{"compound": "Ruddlesden-Popper SnBa₂O₄", "space_group": "I4/mmm", "system": "C incorporated on the O sublattice (CO) (next to 1 Sn), 25% C-doped", "method": "LDA", "net spin moment of the cell [μB]": 2, "largest spin moment on one atom [μB]": 1.144}
{"compound": "CoRb₂Se₂", "space_group": "Ibam", "system": "Mn incorporated on the Co sublattice (MnCo), sublattice concentration 1/6", "method": "r²SCAN", "remark": "not the ground state", "net spin moment of the cell [μB]": 20, "largest spin moment on one atom [μB]": 4.405}
{"compound": "galena (PbS)", "system": "Mo incorporated on the Pb sublattice (MoPb), sublattice concentration 1/16", "method": "LDA", "remark": "doubtful: the moment doesn't fit the electron count, so bands are partly filled on this k-mesh", "net spin moment of the cell [μB]": 3.263, "largest spin moment on one atom [μB]": 2.434}
{"compound": "YGaAl2N4", "space_group": "Pm", "system": "neutral N vacancy (next to 3 Al), 32-atom cell", "method": "PBEsol", "net spin moment of the cell [μB]": 1, "largest spin moment on one atom [μB]": 0.066}